At the r2SCAN+rVV10 level, an unsupported 8-cation-layer (011) slab cleaved from ferroelectric o-ZrO2 (Pca21) (polarization along c, 2 F⁻ adsorbed on the positive surface and 2 O replaced by F on the negative surface per 38 Å² cell) (remark: not checked against measurements; it may have no barrier to the lower form; only metastable; the k-mesh can miss a band edge) shows a depth of the bulk conduction band minimum below the vacuum level of the positive polar face of 1.91 eV and an electron affinity χ of the negatively poled surface, referenced to the bulk conduction band minimum of 1.61 eV. At the RPBE ΔSCF on r2SCAN+rVV10 geometries level, a Si atom (bonded to 2 Cl) of gaseous silicon dichloride (SiCl2) (isolated molecule) shows a Si 2p3/2 binding energy (referenced to the vacuum level, calibrated to one measured line) of 109.07 eV and a Si 2p3/2 binding energy shift relative to Si bonded to 4 H in gas-phase SiH4 of 1.97 eV. According to rev-vdW-DF2//r2SCAN+rVV10, the reaction AsH3(g) → AsH2* + H* (dissociative adsorption; AsH2 goes to the In atom and H to the P atom) at two bonded surface atoms (bare In and bare P) on pristine (110) facet of InP (simulation cell of area 1.47 nm²) (remark: not checked against measurements) has a reactant adsorption energy (negative if bound) of -0.53 eV and an energy change on forming the product from the separated reactants of -0.91 eV. At the PBEsol on rescaled r2SCAN geometries level, S trapped at a vacancy of Ti in TiAl (P4/mmm) (S next to 4 Ti and 8 Al) (remark: not checked against measurements; run without spin, though r2SCAN would give the crystal moments) shows a binding energy of interstitial sulfur to the vacancy excluding ZPE (positive for attraction) of 2.24 eV and an energy released when the vacancy captures an interstitial S atom (positive if exothermic, with r²SCAN zero-point correction) of 2.28 eV. At the rev-vdW-DF2 level, CH3C(C)CH* → CH3C(C)C* + H* on Rh(111) (remark: this method missed its lab check) shows an energy barrier for the surface reaction from the adsorbed initial state of 0.72 eV. At the r2SCAN level, Sc3P2 (Pnma) (structure optimized with r2SCAN, axes chosen so that c > a > b) shows a (ρ₀λ)_a, constant mean free path of 53.8 ×10⁻¹⁶ Ω m², a ρ₀λ product along b (constant mean free path approximation) of 16.6 ×10⁻¹⁶ Ω m², a ρ₀λ product along c (constant mean free path approximation) of 61.7 ×10⁻¹⁶ Ω m² and a ρ·λ (constant-MFP model, with ρ taken as 3/Tr σ) of 31.6 ×10⁻¹⁶ Ω m². At the HSE06 level, a C-for-Si substitution adjacent to a Si monovacancy (CSi–VSi) in zinc-blende Si0.5Ge0.5 (F-43m) (an ordered alloy, charge -1, spin 1/2, about Cs symmetry, nucleus: Si with 4 Ge at 2.39 to 2.45 Å, 2.42 Å from the atom with the most spin, mean of 2 alike) (remark: the ground state is unsure; may be spin-contaminated) shows a net unpaired spin inside the atomic Voronoi polyhedron of 0.047 electrons, a PAW-sphere s spin population of the atom of 0.003 electrons, a local p-channel spin population (PAW-sphere projection) of 0.013 electrons and an atomic d spin population ρ_d (PAW sphere) of 0.002 electrons. According to binary-encounter-Bethe (BEB) theory on Hartree-Fock orbitals with an ωB97M-V threshold, gaseous ZrCl(NH2)3 (name: triamidochlorozirconium) (remark: not checked against measurements; Hartree-Fock's electronic state may differ from DFT's) has a total electron ionization cross section at 70 eV of 14.9 Å², a total electron ionization cross section at 100 eV of 14.6 Å², a total electron ionization cross section at 200 eV of 11.7 Å², a total electron ionization cross section at 500 eV of 6.89 Å² and a total electron ionization cross section at 1000 eV of 4.18 Å². According to PBE0-D4//rev-vdW-DF2, the sublimation 1/2 Nb2Cl10(s) → NbCl5(g) (molecular crystal, space group C2/m, 3 formula units per primitive cell) (remark: the same calculation in rev-vdW-DF2 missed its lab check on differences between like compounds) has a ΔE_sub (static, no vibrations) of 75.4 kJ mol⁻¹ and a heat of sublimation at 298 K of 70.6 kJ mol⁻¹. According to r2SCAN on r2SCAN+rVV10 geometries, one He atom in a-SiCN:H with 39 at.% H (modeled as Si36N22C28H54) (most stable site in a single supercell, center 2.45 Å from the nearest unperturbed host atom, shortest guest–host distance d(He–H) = 2.53 Å) (remark: not checked against measurements; the glass is a bond-switching model) has an insertion energy (from the gas phase, negative when bound) of 0.02 eV. At the PBE0-D3(BJ) level, the gas-phase reaction TaCl5(py) → TaCl5 + pyridine (py: pyridine) shows a d(Ta-N) to the leaving ligand in the reactant of 2.347 Å, a total Wiberg-Mayer bond order to the leaving ligand of 0.36, a relaxed force constant of the dissociating bond of 106 N/m, a Bader fragment charge of the leaving ligand before dissociation of 0.12 e and an electronic dissociation energy to unrelaxed fragments of 168 kJ mol⁻¹. According to RPBE-D3//r2SCAN+rVV10, AlMe2Cl adsorbed on Si(100)-(2×1), with one F on each dimer atom (coverage 0.85 per nm², reacted: split into AlCH3FCl (with F from the surface, on F) and CH3 (on Si), 1 Al-C bond opened) (remark: not checked against measurements; counts from the monomer, though the vapour can be largely dimers; other products may be lower) has an adsorption energy of the reacted state relative to the gas-phase molecule (negative if exothermic) of -1.75 eV. According to transition-state theory on rev-vdW-DF2//r2SCAN+rVV10, the reaction [CH3O3S]* + Hf(NMe2)4 → NMe2* + [CH3O3S]Hf(NMe2)3* (Hf(NMe2)4 = tetrakis(dimethylamido)hafnium) at a full inhibitor layer of methanesulfonic acid (bound by MeSO3H + OH* → CH3SO3* + H2O; 4.2 per nm²), less one molecule per cell, on amorphous HfO2 film surface with an areal OH density of 6.7/nm² (in-plane cell area 1.19 nm², pressure of the gas 10 Pa) (remark: not checked against measurements; from a constrained structure, not a true saddle; one patch of a glass that a learned potential made; the reference layer relaxed to a lower form; with estimated vibrations) has a log10 of the forward rate constant from the adsorbed state (s⁻¹) at 250 °C of -0.9. At the RPBE//r2SCAN+rVV10 level, the ligand transfer F* + AlCl(CH3)2 → CH3* + AlFCl(CH3), which hands CH3 to a top Sc atom (originally bonded to 5 F) on fivefold site of ScF3(100) (cell area 1.62 nm²) (remark: not checked against measurements; the product has a lower form) shows an energy of the separated products relative to the separated reactants of 1.35 eV and an E_des of the gaseous product of 1.51 eV. At the PBEsol level, wurtzite AlN with Li on 8.33% of the cation sites and Ta on 8.33% of the cation sites (stress-free, one quasi-random Al40Li4Ta4N48 cell, single domain) (remark: not checked against measurements) shows a C11 of 316 GPa, a C12 of 133 GPa, a C13 of 109 GPa, a C33 of 215 GPa and a C44 of 97 GPa. At the transition-state theory on CCSD(T)//PBE0-D3(BJ) with Lindemann falloff level, the gas-phase reaction AlH2Cl → AlH + HCl (remark: the same calculation in ωB97M-V missed its lab check on main-group rates) shows a common logarithm of the gas-phase rate coefficient in s⁻¹ at 300 °C, N2 pressure 100 Pa of -15.8. At the r2SCAN+rVV10 level, wurtzite GaN co-doped with Be (16.7% of cation sites) and Zr (16.7% of cation sites) (no applied stress, one SQS realization with cell contents Ga32Be8Zr8N48, uniformly poled (one domain)) (remark: this method missed its lab check) shows a piezoelectric coefficient d33 of 10.6 pm/V, a piezoelectric coefficient d31 of -4.2 pm/V, a piezoelectric coefficient d15 of -2.4 pm/V and a substrate-clamped piezoelectric response d33,f along c of 6.99 pm/V. According to r2SCAN, a C-for-S substitution adjacent to a C-for-S substitution (CS–CS) in 2H-WS2 (P63/mmc) (2H phase, at the experimental lattice parameters, q = -2) has a mean Bader charge on 3 W atoms at 1.8 Å from the defect centre of 1.54 e and a mean Bader charge on 11 S atoms at 3.5 Å from the defect centre of -0.73 e. According to HSE06 at r2SCAN's lattice, P on N's site in wurtzite GaN (P63mc) (charge 0, C3v symmetry, local vibrational mode: the highest of 2, 2-fold degenerate, in a phonon gap) (remark: its lab check passed, but had no case like this) has a harmonic frequency of 479 1/cm. According to scalar-relativistic CCSD(T), the Ca–Rb pair (neutral atoms, isolated) (state: lowest found, energy reference: free atoms) (remark: not checked against measurements) has an E_int at R = 1.5 Å of 27.37 eV, an E_int at R = 1.6 Å of 20.32 eV, an E_int at R = 1.8 Å of 11.60 eV, an E_int at R = 2 Å of 6.838 eV, an E_int at R = 2.2 Å of 4.407 eV and an E_int at R = 2.4 Å of 2.978 eV. According to HSE06, a Mg-for-Si substitution (MgSi) in β-Si3N4 (remark: the host's gap may be too narrow) has a (-1/-2) CTL above the VBM of 1.41 eV and a (-1/-2) CTL below the CBM of 4.36 eV. At the r2SCAN+rVV10 level, the reaction [C6H6N]* + Ru(tmm)(CO)3 → [C6H6N]Ru(tmm)(CO)2* + CO (Ru(tmm)(CO)3 = tricarbonyl(trimethylenemethane)ruthenium) at a full inhibitor layer of aniline (bound by aniline → C6H6N* + H*; 4.5 per nm²) on clean TiSi2(001) with the C54 structure (supercell area of 1.57 nm²) (remark: not checked against measurements; from a constrained structure, not a true saddle; the slab has a lower form) shows a transition-state level, with the zero of energy at the separated reactants of 5.88 eV and an activation barrier from the adsorbed state of 6.30 eV. At the r2SCAN level, an O atom (neighbours Ga at 1.81 Å (which has 4 O), Zn at 1.90 Å (4 O), Zn at 1.92 Å (4 O)) in a-InGaZnO4 (low density, 4.75 g/cc) (quenched structure 5, no defects) (remark: not checked against measurements; a learned potential made the glass) shows an O 1s XPS binding energy shift (initial-state approximation) referenced to the mean of all O sites in the defect-free film of 0.10 eV. At the harmonic transition-state theory on optB88-vdW//rev-vdW-DF2 level, AlCl* + H* -> Al* + HCl* on IrAl(110) (Al/Ir termination) (remark: the same calculation in rev-vdW-DF2 missed its lab check on barriers) shows a log10(k_f/s⁻¹) at 200 °C, per site at unit coverages of -12.9, a log10(k_f/s⁻¹) at 300 °C, per site at unit coverages of -8.5, a log10(k_f/s⁻¹) at 400 °C, per site at unit coverages of -5.3 and a 300 °C reverse rate constant per site at unit coverages, log10(k/s⁻¹) of 12.1. At the r2SCAN level, interstitial H adjacent to interstitial H (H_i–H_i) in alpha-quartz SiO2 (charge 0, C2 symmetry, local vibrational mode: the only one, mainly a stretch of H-H) shows a ν_anh(0→1) of the uncoupled mode of 4304 1/cm, an anharmonic first-overtone frequency of 8397 1/cm, a ν_anh(0→1) with D replacing both H of 3089 1/cm, a frequency ratio r = ω_H/ω_D including anharmonicity of 1.394 and an anharmonic frequency shift relative to the harmonic value of -4.6 %. According to DD-PBE0, self-trapped holes (peroxide, charge state +2) in amorphous In-Ga-O (In:Ga = 2:1) (on atoms up to a few Å from a valence-band-edge O atom initially bound to Ga at 1.86 and 1.87 Å and to In at 2.15 Å) (remark: a learned potential made the glass; not checked against measurements, and a related check on crystals missed; a single hole may be bound too weakly; one site in one model; includes a lasting rearrangement of the glass) has a correlation energy U of -0.87 eV. According to scalar-relativistic ωB97M-V, the Ga–Re pair (neutral atoms, isolated) (state: lowest found, energy reference: free atoms) (remark: not checked against measurements) has an E_int at R = 0.8 Å of 459.0 eV and an E_int at R = 0.9 Å of 277.4 eV. At the r2SCAN+rVV10//rev-vdW-DF2 level, *CH3CH → *CH3 + *CH on the Al-terminated (100) facet of RuAl (remark: the same calculation in rev-vdW-DF2 missed its lab check) shows an energy barrier for the surface reaction from the adsorbed initial state of 1.40 eV. According to RPBE, an isolated Cu adatom on Cu(100) with 0.25 ML of Ag substituted into the surface layer (remark: the same calculation in r2SCAN+rVV10 missed its lab check on metal adatoms; the added element's arrangement is assumed) has an adsorption energy referenced to the isolated gas-phase atom (negative if bound) of -2.356 eV. According to HSE06 ΔSCF, a Zr atom (bonded to 5 O at 1.97 to 2.29 Å; 2.1 Å from the defect's centre; 0.4 Å into the amorphous ZrO2 from the interface) at an O vacancy (charge 0; 0.3 Å into the amorphous Al2O3 from the interface) in a stack of amorphous ZrO2/amorphous Al2O3 heterostructure (remark: atoms' shifts narrowly missed their lab check; one small model of the interface) has a defect-induced shift in the Zr 3d binding energy of the same atom of -0.91 eV. At the LAK on r2SCAN geometries level, 3C-SiC (F-43m) with Al on 1.56% of the C sites (7.6×10²⁰ cm⁻³) (periodic array of neutral dopants, at the undoped r2SCAN lattice, no spin-orbit coupling) (remark: not checked against measurements) shows a calculated mean energy of the lowest minority-spin impurity band in the gap (above the valence band edge) of 1.22 eV, a calculated bottom of the lowest minority-spin impurity band in the gap (above the valence band edge) of 1.07 eV, a calculated top of the lowest minority-spin impurity band in the gap (above the valence band edge) of 1.65 eV, an electron filling of the lowest-energy minority-spin impurity band in the bandgap of 96 %, a share on Al of the lowest minority-spin impurity band in the gap of 21 % and a projection of the lowest minority-spin in-gap impurity band onto the atoms adjacent to Al of 33 %. According to transition-state theory with Eckart tunneling on PW6B95-D3(BJ)//ωB97X-D3(BJ), the gas-phase ligand exchange Rh(acac)(cod) + Zn(C2H5)2 → Rh(C2H5)(cod) + Zn(C2H5)(acac) (acac: acetylacetonate, cod: 1,5-cyclooctadiene) (remark: not checked against measurements; part of the path wasn't followed, so the barrier may be higher) has a base-10 logarithm of the limiting high-pressure rate constant k_∞ in cm³ molecule⁻¹ s⁻¹ at 100 °C of -18.8, a base-10 logarithm of the limiting high-pressure rate constant k_∞ in cm³ molecule⁻¹ s⁻¹ at 200 °C of -18.3, a base-10 logarithm of the limiting high-pressure rate constant k_∞ in cm³ molecule⁻¹ s⁻¹ at 300 °C of -18.0 and a base-10 logarithm of the limiting high-pressure rate constant k_∞ in cm³ molecule⁻¹ s⁻¹ at 400 °C of -17.7.